Simulation summary

1. Mg2LiAlTe4 [No. 121]: r2SCAN meta-GGA enthalpy of formation -0.96 eV atom⁻¹
2. Eu4MgZn3Ge4 [Imm2]: SevenNet-0 (machine-learned potential) enthalpy of formation -0.57 eV atom⁻¹
3. In4Al3As4Sb3 [No. 160]: HSE06 hybrid DFT (remark: doubtful: it includes the strain energy of another functional's geometry) enthalpy of formation -0.34 eV atom⁻¹
4. K2InGaTe4 [C2]: HSE06 hybrid DFT enthalpy of formation -0.79 eV atom⁻¹
5. Sn3Ge7Si6 [No. 160]: r2SCAN meta-GGA enthalpy of formation 0.09 eV atom⁻¹
6. RuPtAl2 [No. 123]: PET-OMat-S (machine-learned potential) enthalpy of formation -0.92 eV atom⁻¹
7. Mg3Sn5 [No. 47]: MS-PBEl (remark: doubtful: it includes the strain energy of another functional's geometry) enthalpy of formation -0.12 eV atom⁻¹
8. LiAgHgSnS3Te [Cm]: DFT (PBEsol) enthalpy of formation -0.39 eV atom⁻¹
9. CrNiCo4Al2 [R-3m]: DFT (PBEsol) enthalpy of formation -0.22 eV atom⁻¹
10. Na2AgAuS2 [No. 187]: PET-OMat-S (machine-learned potential) enthalpy of formation -0.56 eV atom⁻¹
11. Bi2TeO6 [Aea2]: DFT (PBEsol) enthalpy of formation -1.27 eV atom⁻¹
12. Pb2GeI6 [No. 166]: rev-vdW-DF2 enthalpy of formation -0.90 eV atom⁻¹
13. CdTaNO2 [No. 99]: HSE06 hybrid DFT enthalpy of formation -1.47 eV atom⁻¹
14. Sc2Rh4Ag2B [No. 139]: MACE-MPA-0 (machine-learned potential) enthalpy of formation -0.55 eV atom⁻¹
15. Li2PbGeS3Se [No. 36], Cm order with 39% unlike pairs: HSE06 hybrid DFT enthalpy of formation -0.87 eV atom⁻¹
16. Cs2SnBrI3 [No. 107]: DFT-LDA (remark: doubtful: it includes the strain energy of another functional's geometry) enthalpy of formation -1.40 eV atom⁻¹
17. NbIr2Co [No. 123]: SCAN+rVV10 enthalpy of formation -0.56 eV atom⁻¹
18. NiPtAl2 [No. 123]: r2SCAN meta-GGA enthalpy of formation -0.84 eV atom⁻¹
19. InB2NSb2 [Cm]: DFT (PBEsol) enthalpy of formation 0.17 eV atom⁻¹
20. YNi2Cd [No. 194]: SCAN+rVV10 (remark: doubtful: it includes the strain energy of another functional's geometry) enthalpy of formation -0.26 eV atom⁻¹
21. Ca2ZnGe [No. 225]: DFT (PBEsol) enthalpy of formation -0.46 eV atom⁻¹
22. Cu2CdSnSe3Te [No. 38]: r2SCAN meta-GGA enthalpy of formation -0.39 eV atom⁻¹
23. Ni2CuSn [No. 123]: DFT (PBEsol) enthalpy of formation -0.16 eV atom⁻¹
24. ScAlTa2O8 [No. 3]: DFT (PBEsol) enthalpy of formation -3.14 eV atom⁻¹
25. Rh8Ag [I4/mmm]: HSE06 hybrid DFT (remark: doubtful: it includes the strain energy of another functional's geometry) enthalpy of formation 0.25 eV atom⁻¹
26. C18H12N2Se2 [No. 2]: r2SCAN+D3(BJ) (remark: doubtful: it relaxed to a cell whose proportions differ from the given one's by over 8%) enthalpy of formation 0.01 eV atom⁻¹
27. K7Au5Sb4O16 [P2]: OFR2 (remark: doubtful: it includes the strain energy of another functional's geometry) enthalpy of formation -1.22 eV atom⁻¹
28. LaAuAl [No. 12]: r2SCAN meta-GGA enthalpy of formation -0.72 eV atom⁻¹
29. AgZnNbO4 [No. 5], C2 order: DFT (PBEsol) enthalpy of formation -1.69 eV atom⁻¹
30. SnH7N3O3 [P21/c]: rVV10 enthalpy of formation -0.18 eV atom⁻¹
31. CH3SiNO [No. 62]: SCAN+rVV10 (remark: doubtful: it includes the strain energy of another functional's geometry) enthalpy of formation -0.37 eV atom⁻¹
32. AlIn2N2P [P3m1]: DFT (PBEsol) enthalpy of formation -0.23 eV atom⁻¹